DFT results

Ga2GeBr8 (C2/m) was studied in r2SCAN+rVV10, where its nearest neighbours (Ga–Br) equals 2.29 Å and its nearest neighbours (Ge–Br) equals 2.81 Å.
Within r2SCAN+rVV10, Gd2GeBr2 (P-3m1) is found to have a nearest neighbours (Gd–Ge) of 2.90 Å and a nearest neighbours (Gd–Br) of 2.97 Å.